First-principles data

crystal & system & method & remark & rise of the leaving fragment at t = 225.44 fs [Å] & rise of the leaving fragment at t = 270.78 fs [Å] & rise of the leaving fragment at t = 409.26 fs [Å] \\
\hline
β-Si3N4(0001) with 6.0 Si-H and 6.0 NH per nm² & recoil ejection of SiH from the surface, kick along the outward normal to the group SiH as a whole, which has 3 Si-N bonds to the surface and whose Si lies 1.16 Å below the highest atom, 1.50 nm² cell at 0 K, one trajectory after a recoil of 19.9 eV, the departing fragment being the kicked atoms with any ligands that hung on them, less any that have broken away & r2SCAN molecular dynamics & may be off, as the trajectory didn't conserve energy well & 3.51 & 4.00 & 4.50 \\